Computed values

With r²SCAN, we obtain for ordered Ba<sub>0.25</sub>Sr<sub>0.75</sub>O in Pm-3m a calculated band gap of 2.93 eV.
With GGA-PBEsol, we obtain for a (111) film of AuBi<sub>2</sub> (about 8 Å thick, with Sn for the outermost Bi) a work function of 4.09 eV.
Calculations on ordered Mn<sub>2</sub>RuSi<sub>0.5</sub>Ge<sub>0.5</sub> in P-4m2 with GGA-PBEsol (remark: doubtful: the average over energy may be far from the value at the Fermi level itself, and can even change the other way) yield a spin polarisation near the Fermi level of 72.92 %.
With GGA-PBE, we obtain for S substituting for N (S<sub>N</sub>) (next to 3 Zr) in Zr<sub>3</sub>Si<sub>3</sub>N<sub>8</sub> in R3 (6.25% S) (remark: doubtful: the moment doesn't fit the electron count, so bands are partly filled on this k-mesh) a net spin moment of the cell of 0.676 μB and a largest spin moment on one atom of 0.083 μB.
With GGA-PBE, we obtain for Sn<sub>3</sub>Si<sub>2</sub>GeO<sub>12</sub> in P2 an energy of formation of -1.84 eV per atom.
With EAM (force field), we obtain for FeCoPd in I4mm a lowest optical phonon at the zone centre (negative if imaginary) of 144.6 cm⁻¹.
Calculations on the (11-20) face of zinc tin nitride (ZnSnN<sub>2</sub>) in R3m (8.5 Å film) with MACE-MPA-0 (machine-learned potential) yield a surface energy of 1.06 J/m².
With r2SCAN+D3(BJ)-ATM, we obtain for P substituting for C (P<sub>C</sub>) in Ti<sub>3</sub>AlC in R-3m (1 in 7) (remark: doubtful: it includes the strain energy of another functional's geometry) a substitution energy of 1.75 eV.